Simulation summary

Task: estimate the CCSD(T)//ωB97X-D3(BJ) result for the electron-induced heterolytic cleavage AlH2(OH2) → AlH(OH2)⁺ + H⁻ in the gas phase (remark: not checked against measurements).
Answer: thermodynamic threshold energy at 0 K 8.43 eV

Q: What does scalar-relativistic MP2 give for an isolated pair of neutral Ne and Ga atoms (lowest electronic state found, classical scattering by the repulsive part of the potential, by centre-of-mass energy) (remark: not checked against measurements; less sure, as one determinant describes the pair poorly)?
A: The diffusion cross section at 300 eV is 1.59 Å², the diffusion cross section at 1000 eV is 0.745 Å² and the diffusion cross section at 3000 eV is 0.339 Å².